Computed values

r2SCAN+rVV10 with HSE06 band edges predicts that Sn substituting for Sb in tellurantimony (diantimony tritelluride) (growth conditions chosen to minimise the dopant's formation energy, chemical potentials of -0.58 eV (Sn) and -0.33 eV (Sb) referenced to the elements) (remark: an unsure finite-size correction; not checked against measurements) has a ΔE$_{f}$(q = -1) with the Fermi energy at the VBM of 0.03 eV and a formation energy (E$_{F}$ = E$_{g}$/2) of -0.19 eV. r2SCAN with HSE06 band edges + a polaron self-interaction correction predicts that B substituting for Zr in hafnium zirconate (P-1) (ordered alloy, μ(B) = 0 eV, μ(Zr) = 0 eV, with μ = 0 for each pure element) (remark: not checked against measurements) has a ΔE$_{f}$(q = 0) with the Fermi energy at the VBM of 7.21 eV. r2SCAN with HSE06 band edges gives Ge on Al's site in Al7BN8 (Cm) (an ordered alloy, on the 4b site with 4 N neighbours at a mean 1.88 Å, in the growth that favours it most, with chemical potentials relative to the elements of 0 eV for Ge and -2.23 eV for Al) (remark: the host itself is unstable; the chemical potentials are unsure; not checked against measurements) a ΔE$_{f}$(q = -2) with the Fermi energy at the VBM of 11.27 eV and a ΔE$_{f}$(q = -3) with the Fermi energy at the VBM of 17.06 eV. r2SCAN with HSE06 band edges gives H on O's site in α-quartz GeO2 (P3121) (in the growth that favours it most, with chemical potentials relative to the elements of -0.71 eV for H and -2.64 eV for O) (remark: not checked against measurements) a ΔE$_{f}$(q = +1) with the Fermi energy at the VBM of -1.82 eV, a ΔE$_{f}$(q = 0) with the Fermi energy at the VBM of 2.43 eV and a ΔE$_{f}$(q = -1) with the Fermi energy at the VBM of 6.96 eV. r2SCAN+rVV10 with HSE06 band edges gives Sn substituting for Se in 2H-tungsten(IV) selenide (P6$_{3}$/mmc) (growth conditions chosen to minimise the dopant's formation energy, chemical potentials of -0.04 eV (Sn) and -0.92 eV (Se) referenced to the elements) (remark: not checked against measurements) a ΔE$_{f}$(q = +1) with the Fermi energy at the VBM of 2.32 eV, a ΔE$_{f}$(q = 0) with the Fermi energy at the VBM of 2.43 eV, a ΔE$_{f}$(q = -1) with the Fermi energy at the VBM of 3.08 eV, a ΔE$_{f}$(q = -2) with the Fermi energy at the VBM of 4.16 eV and a formation energy (E$_{F}$ = E$_{g}$/2) of 2.33 eV. r2SCAN with HSE06 band edges predicts that Sr substituting for Hf in ferroelectric orthorhombic hafnium(IV) oxide (growth conditions chosen to minimise the dopant's formation energy, chemical potentials of -5.78 eV (Sr) and -9.15 eV (Hf) referenced to the elements) (remark: not checked against measurements) has a ΔE$_{f}$(q = +2) with the Fermi energy at the VBM of 3.58 eV, a ΔE$_{f}$(q = 0) with the Fermi energy at the VBM of 5.12 eV, a ΔE$_{f}$(q = -2) with the Fermi energy at the VBM of 6.67 eV and a formation energy (E$_{F}$ = E$_{g}$/2) of 0.58 eV. r2SCAN+rVV10 with HSE06 band edges + a hydrogenic model with r2SCAN's band mass predicts that a Na interstitial defect in gallium(III) antimonide (growth conditions chosen to minimise the dopant's formation energy, Na chemical potential -0.78 eV referenced to the element) (remark: an unsure finite-size correction; a lower state may be missing; not checked against measurements) has a ΔE$_{f}$(q = 0) with the Fermi energy at the VBM of 1.26 eV. r2SCAN with HSE06 band edges predicts that a substitutional Ti atom in elemental silicon (growth conditions chosen to minimise the dopant's formation energy, chemical potentials of -1.66 eV (Ti) and 0 eV (Si) referenced to the elements) (remark: the defect may not keep this charge in a larger cell; not checked against measurements) has a ΔE$_{f}$(q = +1) with the Fermi energy at the VBM of 4.02 eV. r2SCAN with HSE06 band edges gives a Ta interstitial defect in B-diniobium pentoxide (growth conditions chosen to minimise the dopant's formation energy, Ta chemical potential -2.84 eV referenced to the element) (remark: a lower state may be missing; an unsure finite-size correction; the guest may have taken a host atom's site; not checked against measurements) a ΔE$_{f}$(q = +5) with the Fermi energy at the VBM of -15.48 eV and a formation energy (E$_{F}$ = E$_{g}$/2) of -5.33 eV. r2SCAN with HSE06 band edges gives a W interstitial defect in lead zirconate titanate 50/50 (R3m) (growth conditions chosen to minimise the dopant's formation energy, W chemical potential -2.56 eV referenced to the element) (remark: a lower state may be missing; an unsure finite-size correction; not checked against measurements) a ΔE$_{f}$(q = +6) with the Fermi energy at the VBM of -7.45 eV and a formation energy (E$_{F}$ = E$_{g}$/2) of 4.19 eV. r2SCAN with HSE06 band edges gives a Mn interstitial defect in zirconium(IV) oxide (Pca2$_{1}$) (growth conditions chosen to minimise the dopant's formation energy, Mn chemical potential 0 eV referenced to the element) (remark: a lower state may be missing; not checked against measurements) a ΔE$_{f}$(q = -2) with the Fermi energy at the VBM of 13.25 eV, a ΔE$_{f}$(q = -3) with the Fermi energy at the VBM of 18.44 eV and a formation energy (E$_{F}$ = E$_{g}$/2) of 2.13 eV. HSE06 gives a Cr interstitial defect in alpha-quartz silicon(IV) oxide (using elemental reference phases for the atomic chemical potentials) (remark: a lower state may be missing; a hybrid suits this metal reservoir poorly; not checked against measurements) a ΔE$_{f}$(q = -1) with the Fermi energy at the VBM of 11.31 eV and a ΔE$_{f}$(q = -2) with the Fermi energy at the VBM of 18.61 eV. r2SCAN with HSE06 band edges predicts that a W interstitial defect in rutile tin(IV) oxide (growth conditions chosen to minimise the dopant's formation energy, W chemical potential -0.93 eV referenced to the element) (remark: a lower state may be missing; an unsure finite-size correction; not checked against measurements) has a ΔE$_{f}$(q = +5) with the Fermi energy at the VBM of -5.97 eV, a ΔE$_{f}$(q = +4) with the Fermi energy at the VBM of -4.93 eV, a ΔE$_{f}$(q = +3) with the Fermi energy at the VBM of -2.87 eV and a formation energy (E$_{F}$ = E$_{g}$/2) of 0.77 eV. r2SCAN with HSE06 band edges gives interstitial Cl in zinc-blende AlP (F-43m) (in the growth that favours it most, with chemical potentials relative to the elements of -1.88 eV for Cl) (remark: a lower state may be missing; not checked against measurements) a ΔE$_{f}$(q = +1) with the Fermi energy at the VBM of 2.46 eV, a ΔE$_{f}$(q = 0) with the Fermi energy at the VBM of 4.59 eV, a ΔE$_{f}$(q = -1) with the Fermi energy at the VBM of 5.56 eV and a formation energy (E$_{F}$ = E$_{g}$/2) of 3.60 eV. r2SCAN with HSE06 band edges gives S on O's site in alpha-Ga2O3 (R-3c) (in the growth that favours it most, with chemical potentials relative to the elements of 0 eV for S and -2.1 eV for O) (remark: an unsure finite-size correction; not checked against measurements) a ΔE$_{f}$(q = +6) with the Fermi energy at the VBM of -7.46 eV and a ΔE$_{f}$(q = +5) with the Fermi energy at the VBM of -6.36 eV. r2SCAN+rVV10 with HSE06 band edges gives a H interstitial defect in indium monoantimonide (growth conditions chosen to minimise the dopant's formation energy, H chemical potential -0.71 eV referenced to the element) (remark: an unsure finite-size correction; not checked against measurements) a ΔE$_{f}$(q = +1) with the Fermi energy at the VBM of 1.40 eV, a ΔE$_{f}$(q = -1) with the Fermi energy at the VBM of 2.60 eV and a formation energy (E$_{F}$ = E$_{g}$/2) of 1.58 eV. r2SCAN with HSE06 band edges gives a Co interstitial defect in β-moly disilicide (growth conditions chosen to minimise the dopant's formation energy, Co chemical potential -0.5 eV referenced to the element) (remark: an unsure finite-size correction; a lower state may be missing; not checked against measurements) a ΔE$_{f}$(q = -1) with the Fermi energy at the VBM of 2.79 eV and a formation energy (E$_{F}$ = E$_{g}$/2) of 2.53 eV. r2SCAN with HSE06 band edges predicts that C substituting for As in CuAu-ordered GaAlAs$_{2}$ (P-4m2) (atomically ordered alloy, growth limit most favourable to defect formation, carbon and arsenic chemical potentials of 0 and -0.86 eV, respectively, measured from the elements) (remark: not checked against measurements) has a ΔE$_{f}$(q = -1) with the Fermi energy at the VBM of 2.18 eV and a formation energy (E$_{F}$ = E$_{g}$/2) of 1.26 eV. HSE06 predicts that interstitial F in cubic Sc2O3 (Ia-3) (with the pure elements as reservoirs) (remark: a lower state may be missing; the guest may have taken a host atom's site; not checked against measurements) has a ΔE$_{f}$(q = +3) with the Fermi energy at the VBM of -3.58 eV, a ΔE$_{f}$(q = +2) with the Fermi energy at the VBM of -3.21 eV and a ΔE$_{f}$(q = +1) with the Fermi energy at the VBM of -2.51 eV. r2SCAN with HSE06 band edges gives P substituting for C in silicon carbodiimide nitride (Aea2) (at chemical potentials of -1.09 eV (P) and 0 eV (C) with respect to the elemental reference phases) (remark: the host itself is unstable; the chemical potentials are unsure; not converged with the cell's size; not checked against measurements) a ΔE$_{f}$(q = +1) with the Fermi energy at the VBM of 1.17 eV and a ΔE$_{f}$(q = -1) with the Fermi energy at the VBM of 4.63 eV. r2SCAN with HSE06 band edges gives As on Al's site in YAG (Y3Al5O12) (Ia-3d) (on the 16a site with 6 O neighbours at a mean 1.92 Å, in the growth that favours it most, with chemical potentials relative to the elements of 0 eV for As and -4.89 eV for Al) (remark: not checked against measurements) a ΔE$_{f}$(q = +2) with the Fermi energy at the VBM of -4.76 eV, a ΔE$_{f}$(q = +1) with the Fermi energy at the VBM of -0.88 eV, a ΔE$_{f}$(q = 0) with the Fermi energy at the VBM of 2.33 eV and a formation energy (E$_{F}$ = E$_{g}$/2) of 1.50 eV. r2SCAN+rVV10 with HSE06 band edges predicts that N on Sb's site in AlSb (F-43m) (in the growth that favours it most, with chemical potentials relative to the elements of -3.35 eV for N and -0.48 eV for Sb) (remark: not checked against measurements) has a ΔE$_{f}$(q = 0) with the Fermi energy at the VBM of 3.29 eV, a ΔE$_{f}$(q = -1) with the Fermi energy at the VBM of 4.62 eV, a ΔE$_{f}$(q = -2) with the Fermi energy at the VBM of 6.29 eV and a formation energy (E$_{F}$ = E$_{g}$/2) of 3.29 eV. r2SCAN with HSE06 band edges gives Sc substituting for C in 3C-carborundum (F-43m) (growth conditions chosen to minimise the dopant's formation energy, chemical potentials of -1.22 eV (Sc) and -0.06 eV (C) referenced to the elements) (remark: not converged with the cell's size; the defect may not keep this charge in a larger cell; an unsure finite-size correction; not checked against measurements) a ΔE$_{f}$(q = +5) with the Fermi energy at the VBM of 6.30 eV. r2SCAN with HSE06 band edges gives Mo substituting for Y in YAl$_{3}$N$_{4}$ (Cm) (atomically ordered alloy, growth limit most favourable to defect formation, molybdenum and yttrium chemical potentials of 0 and -2.6 eV, respectively, measured from the elements) (remark: the host itself is unstable; the chemical potentials are unsure; not checked against measurements) a ΔE$_{f}$(q = +2) with the Fermi energy at the VBM of -4.37 eV, a ΔE$_{f}$(q = +1) with the Fermi energy at the VBM of -2.34 eV, a ΔE$_{f}$(q = 0) with the Fermi energy at the VBM of 0.64 eV, a ΔE$_{f}$(q = -1) with the Fermi energy at the VBM of 4.49 eV, a ΔE$_{f}$(q = -2) with the Fermi energy at the VBM of 8.49 eV and a formation energy (E$_{F}$ = E$_{g}$/2) of -0.66 eV. HSE06 gives Mn on Ti's site in anatase TiO2 (I41/amd) (with the pure elements as reservoirs) (remark: a hybrid suits this metal reservoir poorly; not checked against measurements) a ΔE$_{f}$(q = -1) with the Fermi energy at the VBM of 6.94 eV. r2SCAN with HSE06 band edges predicts that Sn substituting for Ge in GeSi$_{3}$ (P-4m2) (atomically ordered alloy, growth limit most favourable to defect formation, tin and germanium chemical potentials of 0 and 0 eV, respectively, measured from the elements) (remark: not checked against measurements) has a ΔE$_{f}$(q = 0) with the Fermi energy at the VBM of 0.58 eV and a formation energy (E$_{F}$ = E$_{g}$/2) of 0.58 eV. r2SCAN with HSE06 band edges predicts that Ta substituting for Si in alpha-trisilicon tetranitride (P31c) (Wyckoff 6c, CN = 4 (N), d$_{avg}$ = 1.74 Å, growth conditions minimizing the formation energy, with μ_Ta − μ_Ta(element) = -1.67 eV and μ_Si − μ_Si(element) = -1.6 eV) (remark: an unsure finite-size correction; not checked against measurements) has a ΔE$_{f}$(q = -3) with the Fermi energy at the VBM of 18.24 eV, a ΔE$_{f}$(q = -4) with the Fermi energy at the VBM of 24.20 eV and a ΔE$_{f}$(q = -5) with the Fermi energy at the VBM of 30.73 eV. r2SCAN+rVV10 with HSE06 band edges predicts that Bi substituting for S in 2H-tungsten(IV) sulfide (P6$_{3}$/mmc) (growth conditions chosen to minimise the dopant's formation energy, chemical potentials of 0 eV (Bi) and -1.37 eV (S) referenced to the elements) (remark: not converged with the cell's size; the defect may not keep this charge in a larger cell; not checked against measurements) has a ΔE$_{f}$(q = +1) with the Fermi energy at the VBM of 2.13 eV. r2SCAN with HSE06 band edges predicts that interstitial Pd in α-Al2O3 (R-3c) (in the growth that favours it most, with chemical potentials relative to the elements of 0 eV for Pd) (remark: a lower state may be missing; the guest may have taken a host atom's site; an unsure finite-size correction; not checked against measurements) has a ΔE$_{f}$(q = +4) with the Fermi energy at the VBM of -2.73 eV and a ΔE$_{f}$(q = +3) with the Fermi energy at the VBM of -0.94 eV. r2SCAN with HSE06 band edges gives B on N's site in Ta3N5 (Cmcm) (on the 4c site with 4 Ta neighbours at a mean 2.14 Å, with chemical potentials relative to the elements of -1.73 eV for B and -1.02 eV for N) (remark: a lower state may be missing; not checked against measurements) a ΔE$_{f}$(q = +4) with the Fermi energy at the VBM of -2.99 eV and a ΔE$_{f}$(q = 0) with the Fermi energy at the VBM of 4.38 eV. r2SCAN with HSE06 band edges gives interstitial Ru in BN (F-43m) (in the growth that favours it most, with chemical potentials relative to the elements of 0 eV for Ru) (remark: a lower state may be missing; an unsure finite-size correction; not checked against measurements) a ΔE$_{f}$(q = +3) with the Fermi energy at the VBM of 12.40 eV, a ΔE$_{f}$(q = +2) with the Fermi energy at the VBM of 11.71 eV and a formation energy (E$_{F}$ = E$_{g}$/2) of 17.50 eV. r2SCAN with HSE06 band edges gives Ru substituting for Al in ScAl$_{7}$N$_{8}$ (Cm) (ordered alloy, lattice site 2a, coordination shell N ×4 at avg. 1.91 Å, best-case growth for forming this defect, Δμ(Ru) = 0 eV, Δμ(Al) = -2.23 eV w.r.t. the pure elements) (remark: the host itself is unstable; the chemical potentials are unsure; an unsure finite-size correction; not checked against measurements) a ΔE$_{f}$(q = +3) with the Fermi energy at the VBM of -0.54 eV, a ΔE$_{f}$(q = -3) with the Fermi energy at the VBM of 16.70 eV and a ΔE$_{f}$(q = -4) with the Fermi energy at the VBM of 22.36 eV.